When an ordered monolayer of the thiol C18H38S (R-SH → RS* + ½ H2, R = octadecyl) on uncoated NiAl(110) substrate (molecular coverage 3.46 nm⁻², 2 per periodic cell) is calculated with BEEF-vdW on rev-vdW-DF2 geometries (remark: not checked against measurements), the reaction energy per molecule (from the uncoated surface and the gas, negative if favourable) is -1.91 eV and the work function of the uncoated surface is 4.91 eV.